Calculated properties

Crystal, Symmetry, System, Theory, Remark, Average outward displacement of the defect's nearest neighbors [Å], Maximum host-atom displacement [Å]
ordered SnS₁.₂₅Se₀.₇₅, R3m, "V_{Se}⁰ defect, supercell of 24 atoms", r²SCAN, -, 0.053, 0.608
C₃Ta₂Zr, Immm, "V_{Zr}⁰ defect, supercell of 30 atoms", r²SCAN, -, 0.031, 0.128
MoS₂Se₂V, P6̄m2, "Mo_{V}⁰ defect, supercell of 24 atoms", PBE+D3(BJ), -, 0.041, 0.041
C15 Bi₂K, -, "V_{Bi}⁰ defect, supercell of 24 atoms", PBE, -, 0.027, 0.060
C₂SiW, R3m, "V_{C}⁰ defect (4-fold site), supercell of 28 atoms", PBEsol, -, 0.021, 0.539
Ga₂InSb₃, P3m1, "V_{Sb}⁰ defect (next to 1 Ga and 3 In), supercell of 24 atoms", PBE, -, -0.265, 0.490
LiNaNbO₆Ta, C2, "V_{O}⁰ defect (site 2 of 3), supercell of 30 atoms", PBEsol, -, 0.043, 0.198
rocksalt OZn, -, "V_{Zn}⁰ defect, supercell of 54 atoms", PBEsol, -, 0.132, 0.132
CSi, Imm2, "V_{Si}⁰ defect, 32-atom simulation cell, -3% equibiaxial strain parallel to (110)", PBEsol, -, 0.093, 0.136
Ge₂Ru₂Th, I4/mmm, "Ru_{Th}⁰ defect, supercell of 25 atoms", r²SCAN, -, 0.010, 0.167
ordered Sn₀.₅Ge₀.₁Si₀.₄, Cm, "V_{Si}⁰ defect (next to 3 Ge and 1 Sn), supercell of 30 atoms", PBEsol, -, -0.453, 1.941
Mo2SSe3, Imm2, "neutral Mo vacancy (next to 4 S and 2 Se), 24-atom cell", r2SCAN+D3(BJ), -, 0.015, 0.082
rutile-type O₂Si, -, "V_{Si}⁰ defect, 24-atom simulation cell, +1.2% equibiaxial strain parallel to (001)", PBE, -, 0.124, 0.157
Ga₂In₂SSe₃, P3m1, "V_{In}⁰ defect (site 2 of 2), supercell of 32 atoms", PBE+D3(BJ), -, -0.803, 1.322
Al₅Rh₂, P6₃/mmc, "V_{Al}⁰ defect (next to 4 Al and 3 Rh), supercell of 28 atoms", PBEsol, -, -0.032, 0.107
SnTe, R-3m, "neutral Sn vacancy, under +0.75% of biaxial strain in the (0001) plane, 32-atom cell", PBEsol, -, 0.017, 0.051
Ca₂IN, R3̄m, "V_{N}⁰ defect, supercell of 28 atoms", PBEsol, -, 0.176, 0.181
ordered ZnS₀.₅Se₀.₅, P4̄m2, "V_{Zn}⁰ defect, supercell of 32 atoms", PBEsol, -, -0.120, 0.205
CGa₂S, Cm, "V_{C}⁰ defect, 32-atom supercell, +3.6% in-plane biaxial strain, (101̄0)-oriented in the ordered crystal's frame", PBEsol, -, 0.037, 0.258
BaMn₂O₆Sr, P6₃/mmc, "V_{Ba}⁰ defect, supercell of 40 atoms", PBEsol, not the ground state, 0.008, 0.124
Au₂O₄Sr, I4₁/a, "V_{Au}⁰ defect, supercell of 28 atoms", r²SCAN, -, 0.166, 0.238
HfLa₂O₈W, Pc, "V_{La}⁰ defect (site 2 of 2), supercell of 24 atoms", PBE, -, 0.170, 0.557
ordered Mg₀.₆₂₅Hg₀.₃₇₅, P6₃/mcm, "V_{Mg}⁰ defect (8-fold site), supercell of 32 atoms", r²SCAN, -, -0.088, 0.160
MoSTe, Cm, "V_{S}⁰ defect (site 3 of 3), supercell of 27 atoms", rVV10, -, -0.013, 0.083
ordered Sn₀.₅Ge₀.₅O, P4/nmm, "Ge_{Sn}⁰ defect, supercell of 32 atoms", rev-vdW-DF2, -, -0.062, 0.062
ordered Ta₀.₅Nb₀.₅Al₃, Cmmm, "V_{Nb}⁰ defect, -0.75% biaxial strain in the (010) plane ({001} in the parent tetragonal cell), 32-atom supercell", PBEsol, -, -0.021, 0.128
Al₅Ti₂, R3̄m, "Al_{Ti}⁰ defect, supercell of 28 atoms", PBEsol, -, -0.008, 0.063
LiNbO3-type GeO₃Zn, R3c, "V_{Zn}⁰ defect, supercell of 40 atoms", PBEsol, -, 0.075, 0.120
Na6Cl5Br, C2/m, "neutral Br-on-Cl antisite (site 1 of 3), 36-atom cell", PBEsol, -, 0.070, 0.074
ordered Ga₀.₂₅Al₀.₇₅N, P4̄2m, "V_{Ga}⁰ defect, 32-atom simulation cell, -3% equibiaxial strain parallel to (001)", PBEsol, -, 0.123, 0.125
AlAs₃Ga₂, Imm2, "V_{Ga}⁰ defect, supercell of 30 atoms", PBEsol, -, -0.278, 0.315
CdSSeZn, R3m, "V_{Zn}⁰ defect, supercell of 28 atoms", PBEsol, -, -0.103, 0.174